Calculated properties

Formula; Symmetry; Case; Functional; Calculated band-gap energy [eV]
rhombohedral Ni4GeSi3; R3, No. 146; biaxially strained by -3% in the (10-10) plane; r2SCAN+rVV10; 0.00